Q: What does LDA give for the (10-10) surface of delafossite AgAlO2 (R-3m) (6.7 Å film) (remark: doubtful: it includes the strain energy of another functional's geometry)?
A: The E$_{surf}$ is 2.7 J m⁻².

Q: What does r²SCAN give for the rhombohedral BaPtAl$_{2}$ (11$\bar{2}$0) surface (R3m) (t$_{film}$ = 8.7 Å)?
A: The E$_{surf}$ is 0.9 J m⁻².

Q: What does r2SCAN+rVV10 give for the tetragonal La$_{4}$YSe$_{5}$ (1 1 0) surface (I4/mmm) (t$_{film}$ = 6.0 Å)?
A: The E$_{surf}$ is 0.6 J m⁻².

Task: estimate the PET-OMat-S (machine-learned potential) result for the rhombohedral InSbTe$_{2}$ (11$\bar{2}$0) surface (R3m) (t$_{film}$ = 6.4 Å).
Answer: E$_{surf}$ 0.2 J m⁻²

Q: What does LDA give for the cubic ZrPd$_{2}$In (1 1 0) surface (Fm$\bar{3}$m) (t$_{film}$ = 6.9 Å) (remark: doubtful: it includes the strain energy of another functional's geometry)?
A: The E$_{surf}$ is 1.7 J m⁻².

Task: estimate the PET-OMAD-S (machine-learned potential) result for the tetragonal Cs$_{2}$GeCl$_{4}$Br$_{2}$ (1 0 1) surface (I4/mmm) (t$_{film}$ = 11.9 Å).
Answer: E$_{surf}$ 0.1 J m⁻²

Q: What does PBEsol give for the (110) surface of FeNi2 (I4/mmm) (3.5 Å film)?
A: The E$_{surf}$ is 2.7 J m⁻².

Q: What does r2SCAN+D3(BJ) give for the (110) surface of Ba2Pt3 (Cmce) (4.9 Å film)?
A: The E$_{surf}$ is 1.1 J m⁻².